First-principles data

According to HSE06 (relaxed in HSE06), interstitial H in amorphous InGaZnO4 of low density (4.75 g/cm³) (168-atom sample no. 7, Fermi level at the conduction band minimum, against ½H2) (remark: a learned potential made the glass; the activation energy is too high, to judge by measurements) has an E_f + Em (lowest formation energy, long-range migration barrier), q = +1 of 0.65 eV.
At the HSE06 (relaxed in HSE06) level, hydrogen interstitial defect in amorphous In-Ga-Zn oxide of metal composition In:Ga:Zn = 3:1:2 (168-atom sample no. 2, Fermi level at the conduction band minimum, against ½H2) (remark: a learned potential made the glass; the activation energy is too high, to judge by measurements; the highest saddle's energy is only estimated) shows an E_f + Em (lowest formation energy, long-range migration barrier), q = +1 of 0.12 eV.
At the HSE06 (relaxed in HSE06) level, O-site vacancy in 1:5 Ga:Zn amorphous oxide (cation atomic ratio) (150-atom sample no. 7, Fermi level at the conduction band minimum, against ½O2) (remark: a learned potential made the glass; not checked against measurements; corrected for the glass's own relaxation) shows an E_f + Em (lowest formation energy, long-range migration barrier), q = +2 of 3.93 eV.
At the HISS level, O-site vacancy in 2:1 In:Zn amorphous oxide (cation atomic ratio) (168-atom sample no. 3, Fermi level at the conduction band minimum, against ½O2) (remark: a learned potential made the glass; not checked against measurements; the highest saddle's energy is only estimated; corrected for the glass's own relaxation; a lower path may be missing) shows an E_f + Em (lowest formation energy, long-range migration barrier), q = +2 of 3.49 eV.